[r²SCAN ΔSCF on r²SCAN+rVV10 geometries] (10-10) surface of AlN with one NH2 group bound to each outermost aluminum atom and one hydrogen atom to each outermost nitrogen atom, Hf atom (in Cl3Hf; bonded to 3 Cl, and to 2 N of the surface) of the adsorbed product of the step N-H* + HfCl4 → N-HfCl3* + HCl, coverage 1.08 per nm² (remark: not checked against measurements; the product may have lower forms; less sure for a transition metal in a compound): Hf 4f7/2 BE shift from Hf with 4 bonded Cl neighbors in HfCl4 vapor = -3.70 eV, initial-state contribution to the hafnium 4f7/2 chemical shift from hafnium with 4 bonded chlorine neighbours in HfCl4 vapour = -2.57 eV, screening contribution to the Hf 4f7/2 binding energy shift with respect to Hf bound to 4 Cl atoms in gaseous HfCl4 = -1.13 eV
[r²SCAN ΔSCF on r²SCAN+rVV10 geometries] a-SiO2 (4.1 OH/nm²), Hf atom (in C11H24HfN3; bonded to 3 N and 5 C, and to O of the surface) of reacted HfCp(NMe2)3 (turned into C11H24HfN3 (with H from the slab, on O)), coverage 0.69 per nm² (remark: not checked against measurements; one small patch, and a learned potential made the glass; the surface is metastable, as it has a lower form; other products may be lower; less sure for a transition metal in a compound): shift in Hf 4f7/2 binding energy from that of Hf bound to 3 N and 5 C in tris(dimethylamido)cyclopentadienylhafnium vapour = 0.75 eV, initial-state part of the Hf 4f7/2 shift (relative to Hf bonded to 3 N and 5 C in gaseous HfCp(NMe2)3) = 1.27 eV, final-state (screening) part of the Hf 4f7/2 shift (relative to Hf bonded to 3 N and 5 C in gaseous HfCp(NMe2)3) = -0.52 eV
[HSE06 ΔSCF on r²SCAN+rVV10 geometries] Si0.5Ge0.5(100)-2×1 with 1 ML of H (one on every dimer atom), Hf atom (bonded to 4 Cl and H) of intact adsorbed HfCl4, coverage 0.82 per nm² (remark: not checked against measurements; one random arrangement of the alloy; less sure, as electrons probably drifted into a level that the hole pulls down; less sure for a transition metal in a compound): Hf 4f7/2 BE shift from Hf with 4 bonded Cl neighbors in HfCl4 vapor = -1.92 eV
[PBEsol ΔSCF on r²SCAN+rVV10 geometries] hydrogen-passivated Si(100)-2×1 surface with a single H on every dimer atom, Hf atom (in HfI3; bonded to 3 I, and to Si of the surface) of the adsorbed product of the step Si-H* + HfI4 → Si-HfI3* + HI, coverage 0.85 per nm² (remark: not checked against measurements; the product may have lower forms; less sure, as electrons probably drifted into a level that the hole pulls down; less sure for a transition metal in a compound): Hf 4f7/2 BE shift from Hf with 4 bonded I neighbors in HfI4 vapor = -1.91 eV
[RPBE ΔSCF on r²SCAN+rVV10 geometries] clean Cu(111), Hf atom (bonded to 3 N and 5 C) of intact adsorbed HfCp(NMe2)3, coverage 0.67 per nm² (remark: not checked against measurements; less sure for a transition metal in a compound): core-level Hf 4f7/2 binding-energy shift (relative to Hf bonded to 3 N and 5 C in gaseous HfCp(NMe2)3, after adding the adsorbate-free surface's work function) = 0.43 eV
[r²SCAN ΔSCF on r²SCAN+rVV10 geometries] hydroxylated m-HfO2(-111) slab with 2.3 singly coordinated and 2.3 bridge-bonded OH groups per nm² of surface, surface Hf atom (bonded to 6 O, and to O of the adsorbate; 1.8 Å below the adsorbate-free surface's top heavy atom; one of 2 alike) beside reacted acetic acid (split into C2H3O2 (on Hf) and H (on O)), coverage 0.76 per nm² (remark: its lab check passed, but had no case like this; other products may be lower; less sure for a transition metal in a compound): binding energy offset of the hafnium 4f7/2 photoemission peak from the substrate's own peak = 0.12 eV, initial-state Hf 4f7/2 chemical shift referenced to the substrate signal = 0.05 eV, final-state term of ΔEB(Hf 4f7/2) relative to the substrate peak = 0.07 eV
[PBEsol ΔSCF on r²SCAN+rVV10 geometries] β-Si3N4(0001) termination carrying 6.0 NH2 + 6.0 NH per nm², Hf atom (in ClH7HfN3Si; bonded to 3 N, and to 4 N of the surface) of the adsorbed product of the step Hf-N-H* + SiH2Cl2 → Hf-N-SiH2Cl* + HCl (earlier: HfCl4 binds at N-H and loses Cl as HCl, then NH3 replaces the grafted group's Cl with NH2, releasing HCl (three times)), coverage 0.67 per nm² (remark: not checked against measurements; the product may have lower forms; less sure for a transition metal in a compound): Hf 4f7/2 BE shift from Hf with 4 bonded Cl neighbors in HfCl4 vapor = -4.89 eV
[PBEsol ΔSCF on r²SCAN+rVV10 geometries] zinc-blende ZnS(110), with one H2S for each top Zn, a third of them split into SH and H, Hf atom (in C6H18HfN3; bonded to 3 N, and to 2 S of the surface) of the adsorbed product of the step S-H* + Hf(NMe2)4 → S-Hf(NMe2)3* + HNMe2, coverage 0.82 per nm² (remark: not checked against measurements; the surface is metastable, as it has a lower form; the product may have lower forms; less sure for a transition metal in a compound): XPS chemical shift of Hf 4f7/2 with respect to Hf bonded to 4 N in TDMAHf vapor = -0.20 eV
[HSE06 ΔSCF on r²SCAN+rVV10 geometries] clean Cu2O(111), Hf atom (in Cl3Hf; bonded to 3 Cl, and to 2 O of the surface) of the adsorbed product of the step HfCl4 → HfCl3* + Cl*, coverage 0.81 per nm² (remark: not checked against measurements; another termination may be more stable; the surface is metastable, as it has a lower form; the product may have lower forms; less sure, as electrons probably drifted into a level that the hole pulls down; less sure for a transition metal in a compound): Hf 4f7/2 BE shift from Hf with 4 bonded Cl neighbors in HfCl4 vapor = -2.56 eV
[HSE06 ΔSCF on r²SCAN+rVV10 geometries] hydroxylated α-Al2O3(0001) surface with 15.3 bridging OH groups per nm², Hf atom (in C9H24HfN3; bonded to 3 N, and to 3 O of the surface) of the adsorbed product of the step O-H* + Hf(NEtMe)4 → O-Hf(NEtMe)3* + HNEtMe, coverage 0.73 per nm² (remark: not checked against measurements; the product may have lower forms; less sure for a transition metal in a compound): ΔBE(Hf 4f7/2) vs. Hf bonded to 4 N in Hf(NEtMe)4(g) = -0.98 eV
[PBEsol ΔSCF on r²SCAN+rVV10 geometries] hydroxylated β-Ga2O3(010) surface with 5.8 terminal and 5.8 bridging OH groups per nm², Hf atom (in C9H24HfN3; bonded to 3 N, and to 3 O of the surface) of the adsorbed product of the step O-H* + Hf(NEtMe)4 → O-Hf(NEtMe)3* + HNEtMe, coverage 0.73 per nm² (remark: not checked against measurements; the product may have lower forms; less sure for a transition metal in a compound): ΔBE(Hf 4f7/2) vs. Hf bonded to 4 N in Hf(NEtMe)4(g) = -0.21 eV